Calculations on a (001)-oriented monoclinic Zn$_2$Sn$_2$SbP$_3$ surface (#5) (half a plane of Sb termination above Zn) with r2SCAN+rVV10 yield an isotropic surface stress f (tensile positive) of 2.3 N/m.

Calculations on a (101)-oriented Ruddlesden-Popper SrLa$_2$Al$_2$O$_7$ surface (#139) (half a plane of Sr termination above O) with r²SCAN yield an isotropic surface stress f (tensile positive) of 1.8 N/m.

With r²SCAN, we obtain for a (010)-oriented orthorhombic CaMg$_2$Ga surface (#63) (Ca termination above 2 Mg) an isotropic surface stress f (tensile positive) of -0.1 N/m.

With r²SCAN, we obtain for a (100)-oriented orthorhombic Zr$_2$Ga$_3$ surface (#43) (ZrGa termination above Ga) an isotropic surface stress f (tensile positive) of 1.6 N/m.

Calculations on a (010)-oriented brownmillerite Sr$_2$In$_2$O$_5$ surface (half a plane of O termination above O) with r²SCAN yield an isotropic surface stress f (tensile positive) of 0.1 N/m.

With r²SCAN, we obtain for a (001)-oriented beta-Ta$_3$Ge surface (Ge (out of TaGe) termination above Ta (out of TaGe) and Ta) an isotropic surface stress f (tensile positive) of 2.1 N/m.